DFT results

At the r2SCAN+U level, MgMn3TiO8 [C2/m, No. 12] shows a Vzz at the Mg nucleus of 0.74 ×10²¹ V/m², an electric field gradient asymmetry η at the magnesium nucleus of 0.44, an absolute value of eQV_zz/h at the magnesium nucleus of 3.58 MHz, a highest NQR transition frequency for Mg of 1.04 MHz, a Vzz at the Ti nucleus of 5.62 ×10²¹ V/m² and an electric field gradient asymmetry η at the titanium nucleus of 0.47.
At the DFT-r2SCAN level, La2AuZn4Al3 [P-4m2] shows a calculated fundamental gap including spin–orbit effects of 0.00 eV.
At the DFT-r2SCAN level, CaZn3Al2 [Cmcm] shows a smallest zinc–zinc separation d_min of 2.45 Å, a shortest Zn–Al bond length of 2.54 Å and a shortest Ca–Zn bond length of 3.14 Å.
At the DFT-r2SCAN level, CsLiCd3O4 [Cm, No. 8] shows an n-type DOS effective mass of 0.28 m₀, a Nc at 300 K of 3.7e+18 cm^-3, an energy offset of the second conduction band from the first of 3.52 eV, an effective hole mass of 2.8 m₀, a valence-band density-of-states effective mass of 4.0 m₀ and an effective density of states for holes at T = 300 K of 2e+20 cm^-3.
At the DFT-r2SCAN level, Zr7Zn [P4/mmm, No. 123] shows a shortest Zr–Zn bond length of 3.10 Å and a smallest zirconium–zirconium separation d_min of 3.10 Å.
At the r2SCAN + SOC level, C14H14BrNO [P-1, No. 2] shows a SOC-induced valence-band spin splitting of 0.00 meV, a spin-splitting parameter α of the valence band of 0.00 eV Å, a spin-splitting energy ΔE (CB) of 0.00 meV and a spin-splitting coefficient αCB of 0.00 eV Å.
According to DFT-r2SCAN, ScPt9In2 [P4/mmm, No. 123] has an average volume per atom of 16.0 Å3/atom.
At the DFT-r2SCAN level, NdIrSi [P213] shows a partial DOS of Nd 5d states at EF per eV and Nd atom of 0.31, a partial DOS of Ir 5d states at EF per eV and Ir atom of 0.21 and a partial DOS of Si 3p states at EF per eV and Si atom of 0.18.